a-InGaZnO4 cooled at a rate of 270 × 10¹² K/s, O atom (bonded to 2 In and 2 Ga at 1.90 to 2.30 Å), quenched, defect-free, sample ID 1 | HSE06 on r2SCAN geometries (remark: such values missed their lab check; a learned potential made the glass) | quadrupole coupling C_Q of ¹⁷O: 1.17 MHz
non-crystalline In–Ga–Zn oxide with [In]:[Ga]:[Zn] = 2:2:1, O atom (bonded to 1 In and 2 Ga; 3.14 Å from the defect) at interstitial H (charge +1; as a hydroxyl; nearest metals Zn at 2.4 Å, In at 2.4 Å, Zn at 2.6 Å, Ga at 2.7 Å and Zn at 2.9 Å) | LAK on r2SCAN geometries (remark: such values missed their lab check; a learned potential made the glass) | quadrupole coupling C_Q of ¹⁷O: 5.67 MHz
non-crystalline In-Ga oxide of metal composition In:Ga = 1:1, O atom (bonded to 2 In and 2 Ga; 3.25 Å from the defect) at an O vacancy holding two H (charge +2; as one H on metal and a hydroxyl; the missing O was bonded to 1 In and 2 Ga; nearest metals In at 2.0 Å, Ga at 2.2 Å, Ga at 2.2 Å, Ga at 3.2 Å and In at 3.3 Å) | HSE06 on r2SCAN geometries (remark: such values missed their lab check; a learned potential made the glass; the structure isn't a minimum in HSE06) | quadrupole coupling C_Q of ¹⁷O: -1.95 MHz
non-crystalline In–Ga–Zn oxide with [In]:[Ga]:[Zn] = 1:3:2, O atom (bonded to 2 In and 1 Zn at 1.89 to 2.18 Å), quenched, defect-free, sample ID 1 | LAK on r2SCAN geometries (remark: such values missed their lab check; a learned potential made the glass) | quadrupole coupling C_Q of ¹⁷O: -1.93 MHz
non-crystalline In–Ga–Zn oxide with [In]:[Ga]:[Zn] = 1:1:4, O atom (bonded to 2 In and 1 Zn; 3.18 Å from the defect) at an O vacancy holding one H (charge +1; as H on metal; the missing O was bonded to 4 Zn; nearest metals Zn at 1.9 Å, Zn at 2.1 Å, Zn at 2.4 Å, Zn at 2.8 Å and Zn at 2.9 Å) | LAK on r2SCAN geometries (remark: such values missed their lab check; a learned potential made the glass) | quadrupole coupling C_Q of ¹⁷O: 4.76 MHz
amorphous In-Ga-Zn oxide (In:Ga:Zn = 1:2:1), O atom (bonded to 1 In and 2 Ga; 3.07 Å from the defect) at an O vacancy (charge 0; the missing O was bonded to 1 In and 2 Ga; nearest metals In at 1.6 Å, Ga at 1.7 Å, Ga at 2.1 Å, Ga at 3.5 Å and Ga at 3.7 Å) | DFT-r2SCAN (remark: such values missed their lab check; a learned potential made the glass) | quadrupole coupling C_Q of ¹⁷O: 4.56 MHz | field-gradient asymmetry η: 0.20
amorphous Ga2O3, O atom (bonded to 3 Ga; 2.82 Å from the defect) at an O vacancy (charge 0; the missing O was bonded to 3 Ga; nearest metals Ga at 1.5 Å, Ga at 1.7 Å, Ga at 2.0 Å, Ga at 2.8 Å and Ga at 3.1 Å) | DFT-r2SCAN (remark: such values missed their lab check; a learned potential made the glass) | quadrupole coupling C_Q of ¹⁷O: 3.76 MHz | field-gradient asymmetry η: 0.48
non-crystalline In–Ga–Zn oxide with [In]:[Ga]:[Zn] = 2:1:1, O atom (bonded to 2 In, 1 Ga and 1 Zn; 2.71 Å from the defect) at an O vacancy (charge +2; the missing O was bonded to 3 In; nearest metals In at 2.2 Å, In at 2.5 Å, Ga at 2.7 Å, Zn at 2.7 Å and Zn at 2.8 Å) | HSE06 on r2SCAN geometries (remark: such values missed their lab check; a learned potential made the glass; includes a lasting rearrangement of the glass) | quadrupole coupling C_Q of ¹⁷O: 2.49 MHz
non-crystalline In–Ga–Zn oxide with [In]:[Ga]:[Zn] = 3:1:2, O atom (bonded to 3 In and 1 Zn; 3.68 Å from the defect) (the higher in coupling of 2 such) at interstitial H (charge -1; as a hydroxyl; nearest metals Zn at 2.3 Å, In at 2.4 Å, In at 2.7 Å, In at 2.8 Å and In at 3.0 Å) | LAK on r2SCAN geometries (remark: such values missed their lab check; a learned potential made the glass; metals trap two of the electrons, and in HSE06 such forms are almost never as stable as charge +1; includes a lasting rearrangement of the glass) | quadrupole coupling C_Q of ¹⁷O: 3.76 MHz
non-crystalline In–Ga–Zn oxide with [In]:[Ga]:[Zn] = 1:1:2, O atom (bonded to 1 In and 3 Zn at 2.00 to 2.08 Å), quenched, defect-free, sample ID 4 | r2SCAN with semicore states (remark: such values missed their lab check; a learned potential made the glass) | quadrupole coupling C_Q of ¹⁷O: -1.07 MHz
amorphous In-Ga-Zn oxide (In:Ga:Zn = 2:1:2), O atom (bonded to 2 In and 1 Zn at 1.87 to 2.11 Å), defect-free, quenched sample 1 | LAK on r2SCAN geometries (remark: such values missed their lab check; a learned potential made the glass) | quadrupole coupling C_Q of ¹⁷O: 4.32 MHz
non-crystalline In–Ga–Zn oxide with [In]:[Ga]:[Zn] = 4:2:3, O atom (bonded to 1 In, 1 Ga and 2 Zn; 3.30 Å from the defect) at an O vacancy (charge 0; the missing O was bonded to 3 In and 1 Zn; nearest metals In at 1.8 Å, Zn at 1.8 Å, In at 2.5 Å, In at 3.1 Å and Zn at 3.6 Å) | HSE06 on r2SCAN geometries (remark: such values missed their lab check; a learned potential made the glass) | quadrupole coupling C_Q of ¹⁷O: -2.29 MHz